PBEsol predicts that Zr2InGa [P4/mmm] has an elastic Debye temperature θD of 325.4 K.
revPBE0 predicts that Rb2TlKH4 [No. 65] has an elastic Debye temperature θD of 184.9 K.
MACE-MPA-0 (machine-learned potential) gives Ba4Sn3GeO12 [P1] an elastic Debye temperature θD of 280.9 K.
PBEsol gives La2AsSe [No. 123] an elastic Debye temperature θD of 277.4 K.
SevenNet-0 (machine-learned potential) gives Rb2HOCl [P21/m] an elastic Debye temperature θD of 162.9 K.
HSE06 gives NaNbS3 [No. 148] an elastic Debye temperature θD of 262.9 K.
PBEsol predicts that SrSiN2 [No. 122] has an elastic Debye temperature θD of 557.7 K.
PBEsol gives ScZrGa [No. 107] an elastic Debye temperature θD of 343.9 K.
PBEsol gives Rb2AuF [No. 166] an elastic Debye temperature θD of 127.4 K.
PBEsol predicts that Ta10NbV [C2/m] has an elastic Debye temperature θD of 259.8 K.
r2SCAN predicts that Mg3CaO4 [No. 47] has an elastic Debye temperature θD of 845.9 K.
r2SCAN predicts that Y4PSb3 [No. 65] has an elastic Debye temperature θD of 304.9 K.
r2SCAN gives Al3BP4 [No. 115] an elastic Debye temperature θD of 628.5 K.
HSE06 gives Y2RuSi [No. 123] an elastic Debye temperature θD of 332.2 K.
optPBE-vdW predicts that SrCaMgTeO6 [No. 8] has an elastic Debye temperature θD of 508.7 K.
r2SCAN gives LaY2In [P4/mmm] an elastic Debye temperature θD of 220.1 K.
GFN1-xTB (tight binding) gives BAl3P2As2 [Pmm2] an elastic Debye temperature θD of 370.9 K.
PBEsol gives Zn2GaPN4 [No. 82] an elastic Debye temperature θD of 649.6 K.
PET-OMAD-S (machine-learned potential) predicts that CsYMgSe3 [No. 63] has an elastic Debye temperature θD of 193.7 K.
PBEsol gives NaIrSe2 [No. 160] an elastic Debye temperature θD of 210.7 K.
PBEsol gives Ga5N4P [No. 44] an elastic Debye temperature θD of 556.5 K.
PBEsol gives RbAlSe2 [No. 166] an elastic Debye temperature θD of 273.5 K.
PBEsol gives La5P4As [Immm] an elastic Debye temperature θD of 316.4 K.
PET-MAD-S 1.6 (machine-learned potential) predicts that ZrWSn2Se4S4 [No. 2] has an elastic Debye temperature θD of 233.8 K.
In the lab, MgSiO3 (enstatite, Pbca) shows a Debye temperature of 731 K (298 K, from elastic constants, from room-temperature elastic moduli). PBEsol gives MgSiO3 [R32] an elastic Debye temperature θD of 933.4 K.
PBEsol gives Cd2SnSiN4 [No. 82] an elastic Debye temperature θD of 440.5 K.
MACE-MPA-0 (machine-learned potential) predicts that LaLuNi6Cu4 [No. 191] has an elastic Debye temperature θD of 347.7 K.
PBEsol predicts that Nb3W [No. 225] has an elastic Debye temperature θD of 264.4 K.
PBEsol predicts that RbNaMg2As2 [No. 99] has an elastic Debye temperature θD of 235.2 K.
PBEsol predicts that TiCu2Ge [No. 123] has an elastic Debye temperature θD of 405.6 K.
PBEsol gives Hf2CCd [R3m] an elastic Debye temperature θD of 238.5 K.
PET-OMAD-S (machine-learned potential) predicts that Al2PAs [No. 11] has an elastic Debye temperature θD of 394.7 K.